Simulation summary

Q: What does r2SCAN+rVV10 give for O2 adsorbed on bare Co(0001) (coverage 1.19 per nm², intact) (remark: a lower site may have been missed; at best metastable, as a reacted form is lower in r2SCAN+rVV10)?
A: The shortest adsorbate–surface O–Co distance is 1.78 angstrom and the maximum adsorption-induced O–O bond length change is 0.289 angstrom.

Q: What does rev-vdW-DF2//r2SCAN+rVV10 give for the reaction Ru(tmm)(CO)3 → Ru(tmm)(CO)2* + CO (Ru(tmm)(CO)3 = tricarbonyl(trimethylenemethane)ruthenium) at a full inhibitor layer of (dimethylamino)trimethylsilane (bound by SiMe3(NMe2) + H* → SiC3H9* + C2H7N; 2.5 per nm²) on amorphous HfO2 with 6.7 OH per nm² (1.19 nm² cell) (remark: not checked against measurements; one patch of a glass that a learned potential made; the separated products may be too high)?
A: The E(separated products) − E(separated reactants) is 1.98 eV.

Q: What does PBEsol ΔSCF on r2SCAN+rVV10 geometries give for a surface Mg atom (bonded to 5 O, and to F of the adsorbate; 0.2 Å above the adsorbate-free surface's top heavy atom) beside reacted HF (split into F (on Mg) and H (on O)) on MgO(100) (clean surface) (at a coverage of 0.71/nm²) (remark: its lab check passed, but had no case like this; other products may be lower)?
A: The Mg 2p3/2 chemical shift referenced to the substrate's own Mg 2p3/2 line is 0.61 eV.

Task: estimate the r²SCAN result for the Cu_{In} defect in bixbyite diindium trioxide (lowest-energy structure taken separately for each charge) (remark: the supercell may bias an open shell's anisotropy; not checked against measurements).
Answer: strain derivative of the formation energy in charge state 0 under tensile biaxial strain in the (001) plane 88 meV/%, minimum ∂E_form/∂ε over orientations, uniaxial tension along [110] with lateral relaxation, charge state 0 23 meV/% and dE_f/dε for uniaxial stress ∥ [110] (ε > 0 in tension, q = 0, max. over orientations) 37 meV/%

Q: What does r²SCAN give for P42/nmc tetragonal HfO2, In on 6.25% of cation sites, compensating O vacancies on 1.56% of O sites (on a (111) polar-phase template at -2% epitaxial strain, in its own energetically favored orientation, one Hf30In2O63 quasirandom configuration) (remark: not checked against measurements; the tetragonal cell is distorted, and is tetragonal only on average)?
A: The mean high-frequency relative permittivity is 4.56.

Q: What does PBE0-D3(BJ) give for the gas-phase reaction MoO2(tBu-amd)2 → MoO(tBu-amd)2 + O (tBu-amd: N,N'-di-tert-butylacetamidinato) (remark: not checked against measurements; the functionals disagree widely)?
A: The bond dissociation enthalpy (BDE) at 298 K is 494.4 kJ mol⁻¹ and the entropy of reaction, ΔS_rxn (T = 298 K, P = 1 bar) is 129 J/(mol K).

Q: What does r2SCAN+rVV10 give for one CO2 molecule in hydrogen-free silicon oxycarbide glass with 9 atomic percent carbon (simulated as Si42C10O64) (at one cell's bottleneck, in a ring of 6 Si, 2 C and 4 O atoms, centred 1.61 Å from the nearest atom of the undisturbed glass, closest contact O to O 2.32 Å, at the transition state) (remark: the glass is a bond-switching model; for the intact gas, which may also react with the glass)?
A: The harmonic vibrational frequency of the guest's highest mode with the glass atoms frozen is 2390 cm⁻¹, the 2nd highest harmonic vibrational wavenumber of the guest in the rigid glass is 1340 cm⁻¹, the 3rd highest harmonic frequency of the guest (host atoms fixed) is 610 cm⁻¹, the 4th highest guest harmonic frequency in the frozen-host approximation is 580 cm⁻¹, the 5th highest guest harmonic frequency in the frozen-host approximation is 350 cm⁻¹ and the 6th highest guest harmonic frequency in the frozen-host approximation is 320 cm⁻¹.

Q: What does transition-state theory on rev-vdW-DF2//r2SCAN+rVV10 (no better than guessing on published processes) give for the initial uptake of MoF6 with no inhibitor on TiC(100) (bare) vs. a-Si3N4 (NH2: 4.3 nm⁻², NH: 4.3 nm⁻²) (gas-phase precursor at a pressure of 10 Pa) (remark: this method missed its lab check on sticking probabilities; first steps on ideal surfaces, not a film's selectivity; one patch of a glass that a learned potential made; the slab has a lower form; this approach missed its lab check on selectivity; uptake on TiC(100) may be too high)?
A: The log10 of the uptake rate on TiC(100) over that on Si3N4 at 250 °C is 2.2, the log10 of the uptake rate on TiC(100) over that on Si3N4 at 400 °C is 2.9 and the log10 of the uptake rate on TiC(100) over that on Si3N4 at 550 °C is 3.3.